Calculations on Sc₃PtO (#221) with DFT (r2SCAN) yield a DOS near EF (about ±0.2 eV) of 1.099 states/eV per atom, a free-carrier plasma energy averaged over all directions of 3.844 eV and a directionally averaged resistivity–mean free path product of 9.957 10⁻¹⁶ Ω m².

Calculations on MoIr₂ (#63) with hybrid DFT (HSE06) yield a DOS near EF (about ±0.2 eV) of 0.430 states/eV per atom.

Calculations on Ba₂YZrO₆ (#12) with hybrid DFT (HSE06) yield a DOS near EF (about ±0.2 eV) of 0.719 states/eV per atom.

With MS0, we obtain for PdIn2 (I4/mcm) (-1.6% biaxial strain in the (100) plane) a DOS near EF (about ±0.2 eV) of 0.370 states/eV per atom.

Calculations on Hf₂WNi (#123) (at the lattice parameters of Ti₂WNi) with LAK yield a DOS near EF (about ±0.2 eV) of 0.703 states/eV per atom and an avg. Fermi velocity vF of 4.480 10⁵ m/s.

With LDA (VWN), we obtain for TiAg₅ (#123) a DOS near EF (about ±0.2 eV) of 0.700 states/eV per atom.

With vdW-DF3-opt2, we obtain for Pd₅AlGe (#123) (at the lattice parameters of Pd₅SnGe) a DOS near EF (about ±0.2 eV) of 0.353 states/eV per atom.

With PBEsol+SOC, we obtain for Ca2Cu3Sb (R-3m) a DOS near EF (about ±0.2 eV) of 0.478 states/eV per atom.

With hybrid DFT (HSE06), we obtain for Sc3CuZn3Si2 (P-62m) a DOS near EF (about ±0.2 eV) of 0.200 states/eV per atom.

With HLE17, we obtain for MnOsAl (#129) (uniaxially strained by +1% along [100]) a DOS near EF (about ±0.2 eV) of 0.994 states/eV per atom.

With DFT (r2SCAN), we obtain for Mn₆SiGe₂ (#189) a DOS near EF (about ±0.2 eV) of 0.413 states/eV per atom, a spin polarisation in the vicinity of the Fermi level of -60.19 %, a Voigt–Reuss–Hill shear modulus of 66.95 GPa, an isotropic Young's modulus in the Voigt–Reuss–Hill (VRH) scheme of 171.2 GPa, a C11 of 230.1 GPa and a C12 of 64.75 GPa.

With DFT (PBEsol), we obtain for Zr₃ZnN (#221) (at the lattice parameters of Ti₃ZnN) a DOS near EF (about ±0.2 eV) of 0.460 states/eV per atom, a free-carrier plasma energy averaged over all directions of 4.342 eV and a directionally averaged resistivity–mean free path product of 12.95 10⁻¹⁶ Ω m².

Calculations on MgZnGa (#216) with DFT (PBEsol) yield a DOS near EF (about ±0.2 eV) of 0.325 states/eV per atom, an avg. Fermi velocity vF of 10.35 10⁵ m/s, a Voigt–Reuss–Hill shear modulus of 27.15 GPa, an isotropic Young's modulus in the Voigt–Reuss–Hill (VRH) scheme of 70.26 GPa, a C11 of 86.08 GPa and a C12 of 42.23 GPa.

Calculations on RbMoSeO₆ (#149) (uniaxially strained by +2% along [11-20]) with WC yield a DOS near EF (about ±0.2 eV) of 0.201 states/eV per atom.

With DFT (r2SCAN), we obtain for CdAg (#141) a DOS near EF (about ±0.2 eV) of 0.264 states/eV per atom, a free-carrier plasma energy averaged over all directions of 8.875 eV, a basal-plane Drude plasma energy ħω_p of 9.119 eV, a Drude plasma frequency for light polarized along c of 8.365 eV, a directionally averaged resistivity–mean free path product of 9.437 10⁻¹⁶ Ω m² and a (ρλ)_ab of 9.164 10⁻¹⁶ Ω m².

With DFT (r2SCAN), we obtain for SrSnC (#129) a DOS near EF (about ±0.2 eV) of 0.291 states/eV per atom, a free-carrier plasma energy averaged over all directions of 2.132 eV, a basal-plane Drude plasma energy ħω_p of 2.231 eV, a Drude plasma frequency for light polarized along c of 1.921 eV, a directionally averaged resistivity–mean free path product of 45.15 10⁻¹⁶ Ω m² and a (ρλ)_ab of 46.22 10⁻¹⁶ Ω m².

With r2SCAN+rVV10, we obtain for Ca₂ZrFeO₆ (#225) (remark: doubtful: the run may have ended in a false, metastable or unconverged electronic or spin state) a DOS near EF (about ±0.2 eV) of 0.393 states/eV per atom, a spin polarisation in the vicinity of the Fermi level of -99.98 % and a largest atomic spin magnetic moment of 1.782 μB.

Calculations on Mo2InGaO6 (Pm) with BEEF-vdW yield a DOS near EF (about ±0.2 eV) of 0.301 states/eV per atom and a largest atomic spin magnetic moment of 2.110 μB.

Calculations on Ge₂Si₂C (#160) with hybrid DFT (HSE06) yield a DOS near EF (about ±0.2 eV) of 0.082 states/eV per atom.

With r2SCAN+rVV10+SOC, we obtain for Pb2Ge3C (Cm) (at 4 GPa) a DOS near EF (about ±0.2 eV) of 0.089 states/eV per atom.

With r2SCAN+SOC, we obtain for Sr₂Au₂ZnSi₅ (#38) a DOS near EF (about ±0.2 eV) of 0.345 states/eV per atom.

With r2SCAN-L, we obtain for BaCaSi4 (P-3m1) a DOS near EF (about ±0.2 eV) of 0.204 states/eV per atom.

With DFT (PBEsol), we obtain for ordered Si₀.₅Ge₀.₁Sn₀.₄ (#160) a DOS near EF (about ±0.2 eV) of 0.030 states/eV per atom, a Voigt–Reuss–Hill shear modulus of 38.56 GPa, an isotropic Young's modulus in the Voigt–Reuss–Hill (VRH) scheme of 96.28 GPa, a C11 of 120.6 GPa, a C12 of 39.48 GPa and a C13 of 30.51 GPa.

With PBEsol+SOC, we obtain for HfZnAl₂ (#139) (at the lattice parameters of TaZnAl₂) a DOS near EF (about ±0.2 eV) of 0.655 states/eV per atom and an avg. Fermi velocity vF of 4.568 10⁵ m/s.